Calculated properties

- Co3Ir intermetallic (space group Pm-3m, no. 221): GGA-PBE computed band gap 0.00 eV
- TaW intermetallic (space group P2/m, no. 10), (1 0 0)-oriented surface, 9.4 Å thin film: GGA-PBE density of states within about 0.2 eV of the Fermi level 0.833 states/eV per atom
- (10-10) δ′-NbN surface (space group P6_3/mmc, no. 194), 5.2 Å thin film: GGA-PBEsol density of states within about 0.2 eV of the Fermi level 0.803 states/eV per atom
- BiSbTe3 (space group P21/m), sheet, 2 layers: LDA electron affinity 4.64 eV